Computed values

Calculations on an In atom (bonded to 6 O; to 5 O without the defect; 3.37 Å from the defect) at interstitial H (charge -1; as a hydroxyl; nearest metals Ga at 2.4 Å, Ga at 2.5 Å, Zn at 2.5 Å, Zn at 3.2 Å and In at 3.4 Å) in low-density a-InGaZnO4 (ρ = 4.75 g/cm³) with r2SCAN meta-GGA (remark: not checked against measurements; a learned potential made the glass; metals trap two of the electrons, and in HSE06 such forms are almost never as stable as charge +1; includes a lasting rearrangement of the glass; without the cell's charged background, about 0.2 eV higher per unit of positive charge; with the core hole its sign may differ) yield an initial-state In 1s core-level binding energy shift relative to the In average in the defect-free film of -0.31 eV and an initial-state chemical shift of the In 1s XPS binding energy from the same atom's defect-free value of -0.14 eV.